{"formula": "zirconium tantalum carbide (ZrTa5C6)", "sg": "C2/m", "case": "dilute limit of P doping", "xc": "r2SCAN", "heat of solution of P on C's site [eV]": 1.38, "heat of solution of P on C's site at saturation [eV]": 2.64, "change of volume by one atom of P on C's site [Å³]": 10.4}
{"formula": "Hf8C2O", "sg": "C2/m", "case": "point defect Cl_{i}", "xc": "r2SCAN", "binding energy of one added Cl atom [eV]": 0.63, "volume that one added Cl atom takes up [Å³]": 11.4, "change of the cell's net moment with one Cl atom added [μB]": 0.00}
{"formula": "titanium niobium carbide (TiNb2C2)", "sg": "R-3m", "case": "(01-15) surface plane", "xc": "r2SCAN", "remark": "on (01−15), next to Nb", "barrier to splitting adsorbed H2O in r2SCAN [eV]": 0.13, "transition-state energy for splitting H2O in r2SCAN [eV]": -0.665, "energy of H2O's fragments side by side in r2SCAN [eV]": -2.60}
{"formula": "barium superoxide (Ba(O2)2)", "sg": "C2/c", "xc": "HSE06", "computed least direct gap [eV]": 0.23}
{"formula": "Y3BiS6", "sg": "P21/m", "xc": "evGW0", "computed band gap [eV]": 3.1}
{"formula": "SrRhBi2", "sg": "Immm", "xc": "r2SCAN", "surface energy of the lowest termination of the easiest face [J/m²]": 0.46}
{"formula": "Sc-Co-In compound Sc3CoIn2", "sg": "P4/mmm", "case": "point defect V_{Sc}⁰", "xc": "r2SCAN", "change of the net moment by a vacancy [μB]": -1.69}
{"formula": "Ag2GeTe3", "sg": "Imm2", "case": "(100) surface", "xc": "r2SCAN+rVV10", "surface energy [J/m2]": 0.3}
{"formula": "BiGaO3", "sg": "Pcca", "xc": "r2SCAN+rVV10", "energy of formation [eV/atom]": -1.7}
{"formula": "scandium indium sulfide (ScInS3)", "sg": "Cmc21", "xc": "the study of doping limits (r2SCAN+rVV10, against HSE06's band edges)", "n-type doping limit below the conduction-band bottom [eV]": 0.19, "p-type doping limit above the valence-band top [eV]": 0.47}
{"formula": "Pd2BaGeAs", "sg": "I4/mmm", "xc": "r2SCAN", "net moment [μB/atom]": 0.0}
{"formula": "AuHg4Cu8Si3Te8Se8", "sg": "C2", "xc": "r2SCAN+rVV10", "bulk modulus [GPa]": 60}
{"formula": "CdGa4Sb4S", "sg": "Cm", "xc": "HSE06+D3", "energy of formation [eV/atom]": -0.3}
{"formula": "Ba-Pd compound BaPd5", "sg": "P6/mmm", "case": "(30-31) surface plane", "xc": "r2SCAN", "surface energy [J/m2]": 1.2}
{"formula": "Tm4PtGe3", "sg": "Pmm2", "xc": "r2SCAN", "remark": "4f moments left out", "net moment [μB/atom]": 0.0}
{"formula": "In4As3S", "sg": "I-42m", "case": "(101) surface", "xc": "r2SCAN+rVV10", "work function [eV]": 4.2}
{"formula": "Fe-Co compound Fe4Co", "sg": "I4/m", "case": "(120) surface plane", "xc": "r2SCAN", "surface energy [J/m2]": 2.7}
{"formula": "TbBa2SbO6", "sg": "Fm-3m", "case": "ion: Cu, by: interstitial, directions: 1", "xc": "a search for hops corrected in HSE06 (with a learned potential, which alone relaxed some or all structures)", "migration barrier for interstitial Cu along the easiest path, by HSE06 [eV]": 1.285}
{"formula": "RbNdTe4", "sg": "P4/nbm", "xc": "r2SCAN+rVV10", "shear modulus [GPa]": 18, "Young's modulus [GPa]": 45}
{"formula": "Y2ZrO5", "sg": "P21/c", "xc": "HSE06", "computed band gap [eV]": 6.2}
{"formula": "half-Heusler NiMgSb", "xc": "r2SCAN", "volume [Å³/atom]": 18}
{"formula": "Nb-In-Sn compound Nb12InSn3", "sg": "Pmmm", "case": "(101) surface plane", "xc": "PBEsol", "surface energy [J/m2]": 2.1}
{"formula": "AgTaP4O13", "sg": "P212121", "case": "point defect Zn_{i}", "xc": "r2SCAN, against HSE06's band edges", "defect's donor level, below the conduction-band bottom [eV]": 1.26, "defect's deepest level, from the nearer band edge [eV]": 1.39}
{"formula": "Ti2PtAl3", "sg": "Cmmm", "case": "(010) surface", "xc": "r2SCAN", "surface energy [J/m2]": 1.8}
{"formula": "zirconium indium carbide (Zr3InC)", "sg": "Pm-3m", "xc": "r2SCAN", "net moment [μB/atom]": 0.0}
{"formula": "Pr-Mg-Ni-Pd compound PrMg2Ni8Pd", "sg": "R-3m", "case": "(0001) surface plane", "xc": "r2SCAN", "surface energy [J/m2]": 1.6}
{"formula": "O3-MoLiO2", "xc": "r2SCAN", "net moment [μB/atom]": 0.0}
{"formula": "RaO", "sg": "Fm-3m", "case": "no spin", "xc": "HSE06", "computed least direct gap [eV]": 3.09, "density [g/cm³]": 8.63}
{"formula": "Ca-Ag-In compound CaAg5In", "sg": "Pnma", "case": "(301) surface plane", "xc": "r2SCAN", "surface energy [J/m2]": 0.9}
{"formula": "yttrium silicide (Y3Si2)", "sg": "P4/mbm", "xc": "LDA", "shear modulus [GPa]": 50, "Young's modulus [GPa]": 125}
{"formula": "Sc5Si2Sb2", "sg": "Cmce", "xc": "r2SCAN+rVV10", "net moment [μB/atom]": 0.0}
{"formula": "chalcopyrite silver gallium telluride", "xc": "r2SCAN+rVV10, for its lowest face", "surface energy [J/m²]": 0.40, "ionisation energy of the face [eV]": 5.39}